NaSrAs (P-62m, no. 189), p-type transport | HSE06+SOC | Seebeck coefficient at 300 K (doping 1e+18 per cm³): 427 μV/K | Seebeck coefficient at 300 K (doping 1e+19 per cm³): 237 μV/K | Seebeck coefficient at 300 K (doping 1e+20 per cm³): 92 μV/K | Seebeck coefficient at 300 K (doping 1e+21 per cm³): 55 μV/K
Cu2Al2Te3S (C2), holes | HSE06+SOC | Seebeck coefficient at 300 K (doping 1e+18 per cm³): 411 μV/K | Seebeck coefficient at 300 K (doping 1e+19 per cm³): 226 μV/K | Seebeck coefficient at 300 K (doping 1e+20 per cm³): 110 μV/K | Seebeck coefficient at 300 K (doping 1e+21 per cm³): 54 μV/K